DFT results

Calculations on a Be interstitial defect in AlGe (P1̄) with r2SCAN yield a binding energy Eb of one inserted Be atom of -1.90 eV, a lattice volume expansion due to a single beryllium interstitial of 6.4 Å3 and a change in total magnetic moment of the cell on adding one Be atom of 0.00 μB.
Calculations on the (211) facet of chalcopyrite LiGaTe₂ with r2SCAN+rVV10 yield a γ_surf of 0.53 J/m².